Calculated properties

crystal; system; theory; remark; log10 of the uptake rate on hydroxylated SiGe over that on SiO2 (150 °C); log10 of the uptake rate on hydroxylated SiGe over that on SiO2 (250 °C); log10 of the uptake rate on hydroxylated SiGe over that on SiO2 (350 °C)
Si0.5Ge0.5(100), with OH on each dimer's Si and H on its Ge, on alternate sides of the row versus amorphous SiO2 with 4.1 OH per nm²; initial uptake of HfCl4 with no inhibitor, precursor supplied at 10 Pa; transition-state theory on r²SCAN+rVV10 (no better than guessing on published processes); "this method missed its lab check on sticking probabilities; first steps on ideal surfaces, not a film's selectivity; one patch of a glass that a learned potential made; the slab has a lower form; this approach missed its lab check on selectivity"; 0.0; -0.1; -0.5